* tetragonal PbTiO3 (P4mm), +0.75% shear strain between [001] and [100]: rMS-RPBEl total energy per atom referenced to zero strain 0.080 meV atom⁻¹, shearing stress 0.267 GPa
* rutile SnO2 (P4_2/mnm, #136), shear strain of +1.5% between the [100] and [001] directions: GGA-PBEsol total energy per atom referenced to zero strain 0.764 meV atom⁻¹, shearing stress 1.331 GPa